Bi1 F8 In1 [P6222, hexagonal] by HSE → calculated E_g (direct) 3.77 eV
Be2 F5 K1 [P321, trigonal] by r²SCAN → calculated E_g (direct) 8.15 eV
B2 O5 Si1 [P-421m, tetragonal] by GGA-PBEsol → calculated E_g (direct) 5.73 eV
Ca2 H2 S3 [R-3m, rhombohedral] by r²SCAN → calculated E_g (direct) 3.99 eV
Pb6HBr13 [C2/m] by r²SCAN+rVV10 → calculated E_g (direct) 3.28 eV
Sr2BiGaO6 [R-3] by HSE → calculated E_g (direct) 1.95 eV
B2 Ba1 Hf1 O6 [R-3, rhombohedral] by HSE → calculated E_g (direct) 6.59 eV
F6 Sn1 Tl2 [P-3m1, trigonal] by HSE → calculated E_g (direct) 5.55 eV
Br1 O3 Re1 [Pmn21, orthorhombic] by HSE → calculated E_g (direct) 2.09 eV
defect chalcopyrite HgAl2Se4 [I-4, tetragonal] by HSE → calculated E_g (direct) 2.46 eV
Ga20 Lu9 O48 Sc3 [R32, rhombohedral] by HSE → calculated E_g (direct) 5.27 eV
B12 Pt3 S8 [R-3m, rhombohedral] by HSE → calculated E_g (direct) 0.83 eV